Computed values

* amorphous InGaZnO4 of low density (5.53 g/cm³), O atom (bonded to 2 In, 1 Ga and 1 Zn; 3.45 Å from the defect) at an O vacancy (charge +2; the missing O was bonded to 1 In, 2 Ga and 1 Zn; nearest metals Ga at 2.1 Å, Ga at 2.2 Å, In at 2.5 Å, Zn at 2.8 Å and Ga at 3.7 Å): r2SCAN (remark: such values missed their lab check; a learned potential made the glass) quadrupole coupling C_Q of ¹⁷O 4.60 MHz, field-gradient asymmetry η 0.73